Computed values

With r2SCAN on HSE06 geometries, we obtain for the vacancy-lanthanum pair (Va_O–La_Zr) in monoclinic ZrO2 (No. 14) (charge 0, spin 1/2, on the O site with 3 Zr at a mean 2.09 Å, about C1 symmetry, nucleus: Zr with 7 O at 2.04 to 2.29 Å, 3.46 Å from the atom with the most spin) (remark: not checked against measurements) a quadrupole coupling eQVzz/h of ⁹¹Zr of -22.3 MHz.